First-principles data

At the r2SCAN-D4//ωB97X-D3(BJ) level, the encounter complex of CuCl and SiH2 preceding the gas-phase insertion that yields Cu(SiH2Cl) (spin multiplicity 1) (remark: not checked against measurements) shows an enthalpy at 298 K relative to the separated reactants of -241.1 kJ/mol.
At the r2SCAN-D4//ωB97X-D3(BJ) level, the gas-phase dissociative ionization e⁻ + Rh(iPr-amd)(CO) → Rh(iPr-amd) + CO⁺ + 2 e⁻ (iPr-amd: N,N'-diisopropylacetamidinato) (remark: not checked against measurements; a ground state's spin is unsure) shows a thermochemical threshold energy at 0 K of 16.64 eV.
According to rev-vdW-DF2, an adlayer of tmm on Ru(10-11) (0.93 nm² cell, tmm: trimethylenemethane) (remark: a forced packing, past saturation) has a work function (5.4 per nm²) of 4.15 eV and a mean Bader charge per adsorbate (5.4 per nm²) of -0.43 e.
According to r2SCAN + T-matrix and Boltzmann transport, lithium incorporated on the zinc sublattice (Li_Zn) in indium gallium zinc oxide (ZnInGaO4) (R3m, #160) (ordered structure, charge state -1, phonon-carrier scattering neglected, directionally averaged) (remark: this method missed its lab check on dopants that give free carriers; the defect's scattering is probably a little low; the real, disordered material conducts heat much less well) has a lattice thermal conductivity at 300 K (1e17 defects/cm³) of 24.8 W/(m K), a lattice thermal conductivity at 300 K (1e18 defects/cm³) of 24.7 W/(m K), a lattice thermal conductivity at 300 K (1e19 defects/cm³) of 24.4 W/(m K), a lattice thermal conductivity at 300 K (1e20 defects/cm³) of 22.3 W/(m K) and a lattice thermal conductivity at 300 K (1e21 defects/cm³) of 15.7 W/(m K).
According to r2SCAN molecular dynamics, a recoiling Si atom in Si3N4 (β-Si3N4 structure, bonded to 4 N, 182-atom cell at 0 K, kicked along [-0.9 -0.1 1 -0.09], 56° from pointing at a bonded neighbour, on a line that passes 1.3 Å from the N atom 3.0 Å ahead, one trajectory after a recoil of 81 eV) has a kinetic energy of the struck atom (at 37.07 fs) of 6.07 eV and a kinetic energy of the struck atom (at 55.72 fs) of 2.19 eV.
At the rev-vdW-DF2//r2SCAN+rVV10 level, the reaction [C4H7O2]* + MoCl5 → Cl* + [C4H7O2]MoCl4 at a full inhibitor layer of butanoic acid (bound by nPrCOOH + OH* → C4H7O2* + H2O; 3.4 per nm²) on a-SiO2 with an OH site density of 4.1 sites/nm² (1.45 nm² of surface per supercell) (remark: not checked against measurements; one patch of a glass that a learned potential made; the slab has a lower form) shows a reaction energy (from the separated reactants to the adsorbed products) of -0.88 eV.
At the DD-PBE0 level, F_O in amorphous In-Ga-Zn-O (In:Ga:Zn = 1:4:1) (O site with O–Ga bonds of 1.90, 1.90 and 1.92 Å before defect formation, ε_F at the CBM, μ = ½E(F2) and ½E(O2)) (remark: a learned potential made the glass; not checked against measurements; one site in one model; may include the glass's own relaxation) shows a formation energy (charge +1) of 0.49 eV.
According to PBEsol, perovskite SrHfO3 with 1 Sr for Hf and 1 O vacancy in 8 formula units (lowest arrangement found, stress-free, space group P1, pseudocubic axes a ≤ b ≤ c) (remark: the same calculation in r2SCAN+rVV10 missed its lab check) has a soft-mode frequency along a of 220 cm-1, a soft-mode frequency along b of 190 cm-1, a soft-mode frequency along c of 199 cm-1, a soft-mode share of the ionic permittivity along a of 0.10, a soft-mode share of the ionic permittivity along b of 0.08 and a soft-mode share of the ionic permittivity along c of 0.09.
At the r2SCAN+rVV10 level, pseudomorphic Pd on clean W-terminated WC(0001) (3 monolayers) shows a work function of 5.17 eV, a shortest distance from the first layer to substrate W of 2.68 Å, a Bader charge per atom of the first layer of -0.33 e, a magnitude of the top layer's Hirshfeld spin moment per atom of 0.28 μB and a top layer's d-band centre relative to the Fermi level of -1.54 eV.
According to scalar-relativistic MP2, an isolated system of one neutral lithium atom and one neutral sulfur atom (most stable electronic state found, E = 0 for the dissociated atoms) (remark: not checked against measurements) has an interaction energy (0.7 Å apart) of 55.96 eV, an interaction energy (0.8 Å apart) of 36.27 eV, an interaction energy (0.9 Å apart) of 24.83 eV, an interaction energy (1 Å apart) of 17.25 eV, an interaction energy (1.1 Å apart) of 11.56 eV and an interaction energy (1.2 Å apart) of 7.230 eV.
According to HSE06, a vacancy of O in monoclinic ZrO2 (P21/c) (charge +1, spin 1/2, on the O site with 3 Zr at a mean 2.09 Å, about C1 symmetry, nucleus: O with 4 Zr at 2.12 to 2.36 Å, 4.43 Å from the atom with the most spin) has an isotropic ¹⁷O hyperfine coupling a of -6.33 MHz, an axial ¹⁷O hyperfine coupling b (A∥ = a + 2b) of -3.69 MHz, a quadrupole coupling eQVzz/h of ¹⁷O of -0.63 MHz, a field-gradient asymmetry η of 0.81, a net spin on the atom (in its Voronoi cell) of 0.061 electrons and a net s spin on the atom (in its PAW sphere) of 0.001 electrons.
According to r2SCAN-D4//ωB97X-D3(BJ), a reaction intermediate along the gas-phase insertion pathway from TiBr4 and SiF2 to Ti(SiBrF2)Br3 (singlet state, old and new bonds both present) (remark: not checked against measurements) has an enthalpy at 298 K relative to the separated reactants of -47.0 kJ/mol.
According to HSE06 on r2SCAN+rVV10 geometries, cubic rocksalt (B1) GaN with magnesium and niobium substituting 16.7% and 8.33% of the cations, respectively (relaxed lattice parameters and positions (zero stress), one Ga36Mg8Nb4N48 SQS, no configurational averaging) (remark: not checked against measurements) has a highest filled level relative to the wurtzite phase's (aligned at the anions) of -0.03 eV and a lowest empty level relative to the wurtzite phase's (aligned at the anions) of -0.21 eV.
According to HSE06, copper incorporated on the gallium sublattice (Cu_Ga) in zinc blende gallium(III) arsenide (most favourable atomic arrangement for each defect charge) has a relaxation volume (charge -1, Fermi level at the valence band top) of -4.6 Å³, a relaxation volume (charge -1, Fermi level at the conduction band bottom) of -23.4 Å³, a slope of the formation energy with tensile biaxial strain in the (001) plane (charge -1, Fermi level at the valence band top, minimum over orientations) of -35 meV/%, a slope of the formation energy with tensile biaxial strain in the (001) plane (charge -1, Fermi level at the valence band top, maximum over orientations) of 53 meV/%, a slope of the formation energy with tensile strain under uniaxial stress along [110] (charge -1, Fermi level at the valence band top, minimum over orientations) of -17 meV/% and a slope of the formation energy with tensile strain under uniaxial stress along [110] (charge -1, Fermi level at the valence band top, maximum over orientations) of 26 meV/%.
At the rev-vdW-DF2//r2SCAN+rVV10 level, the removal of one surface atom as SiF2(g) on dimer-reconstructed Si(100)-(2×1) surface, each dimer atom capped by one H, after uptake of 5.1 HF nm⁻² (periodic surface cell, 1.18 nm² in area) (remark: not checked against measurements; a rebuilt layer, which a real surface needn't reach; an upper bound) shows a removal energy (at the easiest site found, with any ligands taken from the surface) of 1.86 eV.
At the HSE06 level, substitutional Te on the S site in freestanding 1T-PtS2 monolayer (remark: a hybrid suits the metal reservoir poorly; not checked against measurements) shows a formation energy when neutral (from solid Te and α-S) of 0.24 eV.